Computed values

BiCu₄In₄Sb₃ [P-43m]; PET-OMat-S (machine-learned potential); transverse wave speed c_T in a polycrystalline solid 0.911 km s⁻¹; Debye characteristic temperature from elastic data 108.3 K
HNiOCl(11-20) [P6₃mc], 5.0 Å slab; r²SCAN+rVV10; ionisation energy 6.53 eV
Ga₂Ba₃GeSi [C2/c]; DFT-PBEsol; theoretical bandgap energy 0.00 eV
AgAuScY(110) [P4mm], 9.7 Å slab; DFT-r2SCAN; surface energy σ 1.13 J m-2
PtCoWTiSi₄ [Cm]; PET-OMat-S (machine-learned potential); highest zone-center phonon frequency of the computed cell 425.8 cm-1
Bi₂NbCaO₈(010) [Cmmm], 3.6 Å slab; DFT-HSE06; density of states within about 0.2 eV of the Fermi energy 0.475 states/eV per atom
Zr₅Si₄ [P6₃/mcm], germanium-for-silicon substitution (Ge_Si) (13-fold site), substitution level 1/16; DFT-PBEsol; density of states within about 0.4 eV of the Fermi energy 0.518 states/eV per atom
ordered Mg₀.₅Zn₀.₅S [P-4m2], indium-for-magnesium substitution (In_Mg), substitution level 1/8; PET-OMat-S (machine-learned potential); substitutional energy 2.38 eV
Sc2Co3Pt [R-3m], neutral O interstitial, 24-atom cell, from the pure elements; DFT-PBEsol; defect formation enthalpy ΔH_f -2.30 eV
LaCo4B4 [P42/n], (001) surface, 7.5 Å film; DFT (LDA) (remark: doubtful: it includes the strain energy of another functional's geometry); surface energy σ 2.81 J m-2
Sn₂Ni₄Sr(101) [I4/mcm], 13.7 Å slab; DFT-PBEsol; density of states within about 0.2 eV of the Fermi energy 0.710 states/eV per atom
PdPt₅Ge₂Si [Cm], neutral missing platinum atom (v_Pt) (site 2 of 3), 27-atom simulation cell; DFT-HSE06; density of states within about 0.4 eV of the Fermi energy 0.184 states/eV per atom
ordered CoAl₀.₇₅Ga₁.₂₅ [P-43m]; SCAN (remark: doubtful: it includes the strain energy of another functional's geometry); ΔH_f -0.20 eV atom⁻¹
LuSeO3F [P21/m], (010) surface, 10.3 Å film; HISS; ionisation energy 8.13 eV
GaZn₃Sr₄ [Pmm2], neutral missing gallium atom (v_Ga), 32-atom simulation cell; DFT-r2SCAN; maximum displacement of a host atom from its unrelaxed position 0.203 Å
Pt₄TaY₂Ge₃ [C222], indium-for-germanium substitution (In_Ge) (5-fold site), substitution level 1/9; mBEEF; density of states within about 0.4 eV of the Fermi energy 0.549 states/eV per atom
Sn₇Ge₂Si₅ [Imm2], bismuth-for-tin substitution (Bi_Sn) (site 6 of 7), substitution level 1/14; WC; density of states within about 0.4 eV of the Fermi energy 0.210 states/eV per atom
Pt₃Co₄Rh [C2/m]; DFT-PBEsol (remark: without LO-TO splitting); highest Γ-point phonon frequency 273 cm-1
MgY2Te4 [C2/m]; DFT-PBEsol; ΔH_f -1.25 eV atom⁻¹
In₃Au₄Pd₂, (001) surface slab, thickness t ≈ 8 Å (ordered-cell indices), Ga substitution at the outermost In sites; DFT-HSE06; work function φ 4.71 eV
MnCaAsH [P4/nmm], neutral missing calcium atom (v_Ca), 32-atom supercell, referenced to the pure elements; SOGGA (remark: doubtful: it includes the strain energy of another functional's geometry); defect formation enthalpy ΔH_f 3.72 eV
Pd₆LuNaO₈ [Pm-3], neutral oxygen self-interstitial (Oᵢ), 32-atom supercell, referenced to the pure elements; DFT-HSE06 (remark: doubtful: it includes the strain energy of another functional's geometry); defect formation enthalpy ΔH_f 2.56 eV
Bi₂NiF₈, hafnium-for-bismuth substitution (Hf_Bi) in a sheet, substitution level 1/6; DFT-PBEsol (remark: not the ground state); E_vac − E_CBM 4.98 eV
GaZn₂NO₂ [Cmc2₁]; DFT-PBEsol (remark: without LO-TO splitting); highest Γ-point phonon frequency 702 cm-1